{"compound": "reaction RhO(MeCp)* → Rh(MeCp)* + O* on Rh(100)", "method": "non-spin-polarized r2SCAN+rVV10//rev-vdW-DF2 in VASP", "remark": "the same calculation in rev-vdW-DF2 missed its lab check; these minima needn't be the lowest", "forward barrier from the local minimum just before the transition state [eV]": 0.250, "reverse barrier from the local minimum just after the transition state [eV]": 0.084}
{"compound": "reaction CH2C(CH2)NH* → CH2C(CH2)N* + H* on η2-CuAl(001)", "method": "non-spin-polarized r2SCAN+rVV10//rev-vdW-DF2 in VASP", "remark": "the same calculation in rev-vdW-DF2 missed its lab check; these minima needn't be the lowest", "forward barrier from the local minimum just before the transition state [eV]": 1.820, "reverse barrier from the local minimum just after the transition state [eV]": 0.844}
{"compound": "direct dissociation of CF* to adsorbed C and adsorbed F over Pt(111)", "method": "non-spin-polarized r2SCAN+rVV10//rev-vdW-DF2 in VASP", "remark": "the same calculation in rev-vdW-DF2 missed its lab check; these minima needn't be the lowest", "forward barrier from the local minimum just before the transition state [eV]": 1.776, "reverse barrier from the local minimum just after the transition state [eV]": 0.426}
{"compound": "the reaction CH3CH2CH2* → CH3CHCH2* + H* on C54-TiSi2(131)", "method": "non-spin-polarized r2SCAN+rVV10//rev-vdW-DF2 in VASP", "remark": "the same calculation in rev-vdW-DF2 missed its lab check; these minima needn't be the lowest", "forward barrier from the local minimum just before the transition state [eV]": 0.390, "reverse barrier from the local minimum just after the transition state [eV]": 0.149}
{"compound": "the reaction SiBrI3* → SiI3* + Br* on HfSi(210)", "method": "non-spin-polarized r2SCAN+rVV10//rev-vdW-DF2 in VASP", "remark": "the same calculation in rev-vdW-DF2 missed its lab check; these minima needn't be the lowest", "forward barrier from the local minimum just before the transition state [eV]": -0.002, "reverse barrier from the local minimum just after the transition state [eV]": 0.264}